Simulation summary

- Ge DB backed by three O atoms near the Ge(111)/GeO2 interface, 5.9 Å into the amorphous GeO2 from interface 2, EF at the VBM of Ge, vs. H2 molecules: HISS (remark: one site in one model; not checked against measurements) ΔEf (q = 0) from the H-terminated site 1.49 eV, ΔEf (q = -1) from the H-terminated site 2.29 eV